DFT results

monoclinic HfO₂ in P2₁/c, Y on the Hf site complexed with W on the Hf site, charge state +1 by DFT-r2SCAN => average partial charge from Bader analysis of 2 hafnium atoms 4.5 Å away from the defect center 2.65 e